Computed values

formula; space group; system; theory; result
Co3Si; Pmmn, No. 59; (100) face, film thickness 7.9 Å; PBEsol+DMFT; "highest long-lived on-site d-electron moment in the paramagnetic (PM) phase 0.659 μB; largest instantaneous d-shell moment m_inst 1.552 μB; effective mass enhancement 1.996"
Mg2HfPt3; P-3m1; neutral Mg vacancy (next to 3 Hf, 3 Mg and 8 Pt), 36-atom cell, from the pure elements; PET-OMAD-S (machine-learned potential); defect formation enthalpy ΔH_f 2.3 eV